First-principles data

Calculations on In2O3 [Pbcn] (+0.75% uniaxial strain along [010]) with GGA-PBEsol yield a total energy per atom referenced to zero strain of 0.431 meV per atom and a stress along the uniaxial loading direction (positive for tension) of 1.499 GPa.
With GGA-PBEsol, we obtain for MgIn2SnAs4 [I-42m, no. 121] ((001) biaxial strain, ε_∥ = +1.5%, ε_⊥ = 0) a total energy per atom referenced to zero strain of 4.362 meV per atom and a mean in-plane stress σ_∥ (positive = tensile) of 1.606 GPa.